First-principles data

Task: estimate the ωB97X-D3(BJ) result for Nb(CH3)3Cl2 + CH3 → Nb(CH2)(CH3)2Cl2 + CH4 (abstraction, gas phase) (remark: a species has a lower, rearranged form).
Answer: ΔrS(298 K, 1 bar) 4.4 J/(mol K) and ΔZPE of reaction 5.7 kJ mol⁻¹

Task: estimate the ωB97X-D3(BJ) result for the gas-phase abstraction Pt(CH3)3Cp + OH → Pt(CH2)(CH3)2Cp + H2O.
Answer: ΔrS(298 K, 1 bar) 12.4 J/(mol K)

Q: What does ωB97X-D3(BJ) give for the gas-phase protolysis WO2Cl2 + PH3 → WO2(PH2)Cl + HCl?
A: The ΔrS(298 K, 1 bar) is 2.5 J/(mol K) and the ΔZPE of reaction is -3.8 kJ mol⁻¹.

Task: estimate the ωB97X-D3(BJ) result for the protolytic elimination of CH3OH from Ta(CH3O)3(NH2)2 + NH3 to form Ta(CH3O)2(NH2)3 in the gas phase.
Answer: ΔrS(298 K, 1 bar) 15.1 J/(mol K) and ΔZPE of reaction 0.1 kJ mol⁻¹

Q: What does ωB97X-D3(BJ) give for the gas-phase abstraction Ni(EtCp)2 + CH3 → Ni(cyclo[C(CH2CH2)CHCHCHCH])(EtCp) + CH4?
A: The ΔrS(298 K, 1 bar) is -30.8 J/(mol K) and the ΔZPE of reaction is 7.8 kJ mol⁻¹.

Q: What does ωB97X-D3(BJ) give for the homogeneous gas reaction In(CH3)3 + O → In(CH2)(CH3)2 + OH (abstraction by O)?
A: The ΔrS(298 K, 1 bar) is 28.2 J/(mol K) and the ΔZPE of reaction is -11.3 kJ mol⁻¹.